Crystal; Symmetry; System; Theory; Remark; Result
wurtzite ZnO; P6_3mc; Ru_Zn defect; HSE06; -; "zero phonon line (hole capture at charge +1) 1.81 eV; relaxation energy (hole capture at charge +1) 1.11 eV; mean phonon energy (hole capture at charge +1) 65 meV; lower bound on the Huang Rhys factor (hole capture at charge +1) 17.2; classical barrier to nonradiative capture (hole capture at charge +1) 0.11 eV; emission peak if radiative (hole capture at charge +1) 0.70 eV"
transition state 2 of the aqueous-phase WO2(OH)-OWO2OH + HF reaction (W–O scission, cluster model of WO3); -; "2 further explicit waters, etchant at 1 mol/L, a path on which the metal first binds the new group; at this point: 2 H transfers"; B3LYP-D4/C-PCM; -; "W-O distance (bond to the leaving group) 2.338 Å; magnitude of the imaginary frequency 631 cm-1"
MgZnO2; Pmc2_1; Al_Zn defect, ordered phase of the alloy, optimal growth conditions for incorporation, chemical potentials of -3.57 eV (Al) and 0 eV (Zn) relative to their elemental references; r2SCAN with HSE06 band edges; "the host itself is unstable; the chemical potentials are unsure; not checked against measurements"; "formation energy with Fermi level at valence band top (charge +1) -2.85 eV; formation energy with Fermi level in mid gap -0.91 eV"
surface reaction HCOOH* → HCO* + OH* on Ru(10-15) precovered with 1.8 PhEt/nm²; -; 1.69 nm² cell, PhEt: ethylbenzene; r2SCAN+rVV10//rev-vdW-DF2; "the same calculation in rev-vdW-DF2 missed its lab check on clean surfaces' barriers; any barrier to entering the layer is left out"; energy of the transition state relative to the gas-phase reactant -1.19 eV
GaAs; F-43m; Ga-site Cd in the core of the 30° Ga-core Shockley partial, Burgers vector 1/6⟨112⟩, line along ⟨110⟩, glide plane (111), core structure: glide set, with its core atoms paired along the line, one defect per 16.0 Å of line; r2SCAN; "not checked against measurements; includes the potential of a charged line, which depends on the cell"; transition level above the bulk valence band (+1/-1, at the core) 0.51 eV
interstitial O near the interface of SiO2 on the polar faces of GaN; -; 3.0 Å into the GaN from interface 1, the Ga face, (0001), of GaN against SiO2, bonded to 4 Ga at charge +2, bonded to 3 Ga + 1 N at charge 0; HSE06; "one site in one model; includes a wider rearrangement of the stack; the defect moves or rebonds away from this site; this method missed its lab check; includes rebonding"; mass-weighted displacement ΔQ between the charge states (+1/0) 14.9 amu^½ Å
rock-salt GaN co-doped with 4.17 at.% Li and 4.17 at.% Nb (cation basis); -; stress-free, Ga44Li2Nb2N48 SQS supercell, one configuration; LDA; the same calculation in r2SCAN+rVV10 missed its lab check; energy relative to the wurtzite phase 718.9 meV per formula unit
Si2Cl6* → SiCl2SiCl3* + Cl* over Si-terminated tetragonal MoSi2(112) in the presence of 1.8 C6H6 per nm²; -; slab cell with a surface area of 1.65 nm²; harmonic transition-state theory on RPBE//rev-vdW-DF2; "may be too fast, as any rise to the separated fragments isn't counted; the reactant is unbound in this method, so this means little"; "log10 of the forward rate constant in s⁻¹ (200 °C) 3.9; log10 of the forward rate constant in s⁻¹ (300 °C) 5.4; log10 of the forward rate constant in s⁻¹ (400 °C) 6.4"
α-cristobalite SiO2(101) with 4.9 Q³ silanols/nm²; -; "C atom (in C4H10O2Sb; bonded to 2 H, O and C; C-O 1.44 Å, C-C 1.51 Å) of the adsorbed product of the step O-H* + Sb(OEt)3 → O-Sb(OEt)2* + EtOH, at a coverage of 0.61/nm²"; r2SCAN ΔSCF on r2SCAN+rVV10 geometries; "not checked against measurements; the product may have lower forms"; initial-state part of the C 1s shift (relative to C bonded to 2 H, O and C in gaseous Sb(OEt)3) 0.66 eV
amorphous In-Ga-Zn oxide (In:Ga:Zn = 3:2:1); -; "O atom (bonded to 2 In and 1 Ga; 2.74 Å from the defect) at an O vacancy holding one H (charge -1; as H on metal; the missing O was bonded to 1 In, 1 Ga and 2 Zn; nearest metals Ga at 1.8 Å, Zn at 1.8 Å, In at 2.4 Å, Zn at 2.4 Å and Ga at 2.6 Å)"; HSE06 on r2SCAN geometries; "such values missed their lab check; a learned potential made the glass; it may ionize in a larger cell; metals trap two of the electrons, and in HSE06 such forms are almost never as stable as charge +1"; quadrupole coupling C_Q of ¹⁷O 4.57 MHz
Si0.5Ge0.5(100)-(2×1):H (one H per dimer atom); -; "etch step H(g) → H (on the site's neighbour Ge), with the surface's Ge-Ge parted (the first reaction of H• near the Ge-Ge back bond of (*Ge)(*Si)GeH2; once the site has reacted with 1 H2), near the site: one Ge that starts bonded to Si at 2.39, Ge at 2.43, Ge at 2.44 and Ge at 2.45 Å, 1.22 nm² cell"; HSE06-D3(BJ)//r2SCAN+rVV10; "its k-points omit Γ, so the gap may be too wide; one random arrangement of the alloy"; "calculated gap of the thin slab with its surface states (before the step) 2.15 eV; highest occupied level of the slab (before the step, relative to vacuum) -5.27 eV; lowest unoccupied level of the slab (before the step, relative to vacuum) -3.12 eV; calculated gap of the thin slab with its surface states (with the products adsorbed) 0.97 eV"
hydroxylated (111) surface of bixbyite-type In2O3, bearing 3.4 bridging OH groups per square nanometre; -; reaction OH* + H2S → SH* + H2O (surface group's replacement), in-plane supercell area 1.78 nm²; HSE06-D3(BJ)//r2SCAN+rVV10; not checked against measurements; adsorption energy before reaction (negative if bound) -0.63 eV